Computed values

compound & space group & system & method & remark & result & lab value \\
\hline
In$_{4}$YGaAl$_{6}$N$_{12}$ & P1, no. 1 & - & PET-MAD-S 1.6+D3(BJ) (machine-learned potential) & - & compression modulus 175 GPa & - \\
CoRu & P4/mmm & - & r²SCAN & - & magnetization M 0.84 μB/atom & - \\
Au & Fm-3m & - & r²SCAN+rVV10 & - & compression modulus 168 GPa & bulk modulus = 169 GPa (polycrystal, hard-drawn) \\
Sn$_{2}$SiGe$_{3}$ & Cm, no. 8 & - & PBE & - & shortest distance between non-H atoms 2.437 Å & - \\
AlSb & F-43m & (110) surface, 10.9 Å film & PBEsol & - & mean distance to the closest neighbouring atom 2.651 Å; height difference between the highest and lowest nuclei in the film 9.213 Å; min. internuclear distance 2.630 Å & - \\
rock-salt ZnO(001) slab & - & t$_{film}$ = 10.7 Å & PBEsol & - & E$_{vac}$ − E$_{VBM}$ 5.16 eV & ZnO (P63mc): ionisation energy = 7.3 eV (n-type, photoelectric emission) \\
Mg2Zn & C2/m & (001) surface, 14.2 Å film & LDA & doubtful: it includes the strain energy of another functional's geometry & E$_{surf}$ 0.94 J/m² & - \\
hexagonal NbB$_{2}$(11$\bar{2}$0) slab & - & t$_{film}$ = 7.7 Å & PBEsol & - & E$_{surf}$ 2.94 J/m² & - \\